{"compound": "Nb₃Al (triniobium aluminide)", "space_group": "Pm-3n, #223", "system": "free-standing [111] nanowire (d = 0.77 nm), 24 atoms per unit cell, composition Al₆Nb₁₈", "method": "PBEsol on rescaled r2SCAN geometries", "remark": "functionals differ widely on its moments", "largest local magnetic moment on any atom [μ_B]": 0.00}
{"compound": "Al3Ir", "space_group": "P63/mmc", "system": "free-standing 1.16 nm thick (0001) film, 9 atomic layers, both faces Al-terminated and cut 1.32 Å above the next Al/Ir layer", "method": "RPBE on rescaled r2SCAN geometries", "largest local magnetic moment on any atom [μ_B]": 0.12, "lowest signed atom-resolved magnetic moment (positive along the largest moment) [μ_B]": 0.00, "net magnetic moment per 12-atom cell (sum of atomic moments) [μ_B]": 0.45}
{"compound": "OsSi (osmium monosilicide)", "space_group": "Pm-3m, #221", "system": "free-standing [100] nanowire (d = 0.81 nm), 12 atoms per unit cell, composition Os₆Si₆", "method": "PBEsol on rescaled r2SCAN geometries", "remark": "functionals differ widely on its moments; its moments gain little, and may vanish with more k-points", "largest local magnetic moment on any atom [μ_B]": 0.00}
{"compound": "HfSi₂ (hafnium disilicide)", "space_group": "Cmcm, #63", "system": "free-standing [001] nanowire (d = 0.82 nm), 12 atoms per unit cell, composition Hf₄Si₈", "method": "PBEsol on rescaled r2SCAN geometries", "remark": "functionals differ widely on its moments", "largest local magnetic moment on any atom [μ_B]": 0.00}
{"compound": "Mo (molybdenum)", "space_group": "Im-3m, #229", "system": "cleavage fracture on a (100) plane decorated with Ag_Mo substitutional defects, Ag coverage 2.52 atoms nm⁻² or 1 per 4 primitive 1×1 cells, no net cell charge, cleavage through a 1.58 Å interlayer gap", "method": "r2SCAN", "remark": "r2SCAN probably overstates the clean faces' magnetism", "maximum atomic moment m_max at a rigid cleavage opening of 2.2 Å [μ_B]": 0.97, "maximum local magnetic moment at large rigid separation [μ_B]": 1.12}
{"compound": "TiN", "space_group": "Fm-3m", "system": "cleavage through a sheet of interstitial B in the (100) plane, 2.79 B per nm² or 1 per 4 primitive cells of the plane, neutral cell, cut between atomic planes 2.12 Å apart, with Ti and N outermost on both sides", "method": "r2SCAN", "maximum local magnetic moment at large rigid separation [μ_B]": 0.15}
{"compound": "Co (cobalt metal)", "space_group": "P6₃/mmc, #194", "system": "isolated 1.19 nm thick (0001) slab, 6 atomic layers thick, top surface covered by an ordered fluorine overlayer at 9.6 atoms nm⁻²", "method": "RPBE on rescaled PBEsol geometries", "largest local magnetic moment on any atom [μ_B]": 1.96, "lowest signed atom-resolved magnetic moment (positive along the largest moment) [μ_B]": 0.13, "net magnetic moment per 13-atom cell (sum of atomic moments) [μ_B]": 20.82}
{"compound": "Ru (ruthenium metal)", "space_group": "Fm-3m, #225", "system": "brittle cleavage parallel to the (311) crystallographic plane, bulk interplanar distance at the cut d = 1.14 Å", "method": "r2SCAN", "remark": "r2SCAN probably overstates the clean faces' magnetism", "maximum atomic moment m_max at a rigid cleavage opening of 2.6 Å [μ_B]": 0.67, "maximum atomic moment m_max at a rigid cleavage opening of 3.6 Å [μ_B]": 0.84, "maximum local magnetic moment at large rigid separation [μ_B]": 0.87}